{"compound": "CoAg2", "space_group": "I4/mmm, #139", "method": "EAM (force field)", "C44 [GPa]": 67.50, "polycrystalline Poisson's ratio ν (Hill average)": 0.339, "polycrystalline P-wave velocity [km/s]": 4.394, "polycrystalline shear wave velocity [km/s]": 2.167, "elastic-constant Debye temperature T_D [K]": 292.5}
{"compound": "CoPtCu5", "space_group": "R3m, #160", "method": "EAM (force field)", "C44 [GPa]": 40.01, "polycrystalline Poisson's ratio ν (Hill average)": 0.350, "polycrystalline P-wave velocity [km/s]": 4.194, "polycrystalline shear wave velocity [km/s]": 2.013, "elastic-constant Debye temperature T_D [K]": 294.1}